Within r²SCAN+U, VO (vanadium monoxide) in No. 59 is found to have a theoretical band gap of 2.28 eV.
Within DFT-HSE06, NaTlPaCl6 in P-31c is found to have a theoretical band gap of 3.41 eV.
Within DFT-HSE06, Th2TlCs3Te6 in No. 12 is found to have a theoretical band gap of 1.35 eV.
Within DFT-HSE06, CdGdRbSe3 in No. 63 is found to have a theoretical band gap of 3.00 eV.
Pu2HgBr6 in No. 12 was studied in DFT-HSE06, where its theoretical band gap equals 2.01 eV.
NdTaO4 (neodymium tantalate) in No. 13 was studied in DFT-HSE06 (remark: 4f levels left out), where its theoretical band gap equals 5.59 eV.
Within DFT-HSE06, C12H13BF2O4 in P-1 is found to have a theoretical band gap of 3.49 eV.
Within DFT-HSE06, CrAgKO4 in No. 11 is found to have a theoretical band gap of 3.06 eV.